formula  symmetry  case  functional  remark  result
uranium dodecaboride  Fm3̄m  -  DFT-HSE06  -  density of states within about 0.4 eV of the Fermi energy 0.188 states/eV per atom
(1 0 0)-oriented Ag2 Ba1 S2 Se2 Sn1 surface  C2  8.2 Å slab  DFT-PBEsol  -  theoretical direct band gap 1.114 eV
(1 0 0)-oriented Ni1 Ru4 Si5 surface  C2/m  17.6 Å slab  DFT-PBEsol  -  workfunction 4.88 eV
Ca6HfSe8  Fm-3m  -  PET-OMAD-S (machine-learned potential)  -  bulk modulus 42 GPa
Ba1 Pd2 Sn2  P4/nmm  -  DFT-HSE06  -  density of states within about 0.2 eV of the Fermi energy 0.473 states/eV per atom
(1 0 0)-oriented lanthanum cobalt oxyphosphide surface  P4/nmm  9.7 Å slab  DFT (LDA)  doubtful: it includes the strain energy of another functional's geometry  surface energy 1.18 J/m²
Hf2 Ni2 Ti1  Immm  -  PET-OMat-S (machine-learned potential)  -  formation enthalpy -0.34 eV atom⁻¹
Cd10 S1 Se5 Te4  P1  neutral selenium vacancy (site 5 of 5), 40-site supercell, all Δμ = 0 relative to the elemental phases  DFT-PBEsol  -  formation energy 2.42 eV
Sc2ZnSnN4  Pm  neutral Sn-on-Sc antisite (site 2 of 2), 32-atom cell  DFT (LDA)  -  theoretical width of the largest electronic gap close to E_F 0.866 eV; theoretical HOMO-LUMO gap 0.000 eV
FePt2  I41/amd  (001) surface, 5.7 Å film  PBEsol+DMFT  -  largest paramagnetic-state d-shell local moment at long times 2.961 Bohr magnetons; highest instantaneous on-site magnetic moment of the d electrons 3.075 Bohr magnetons
(0 0 1)-oriented Au2 La1 Ni1 surface  Cmcm  11.2 Å slab  vdW-DF-C09  doubtful: it includes the strain energy of another functional's geometry  surface energy 1.81 J/m²
SrH2S2  P-3m1  sheet, 4 layers  HSE06+D3  -  thickness between the outermost atoms 23.33 angstrom; average layer-to-layer distance 5.978 angstrom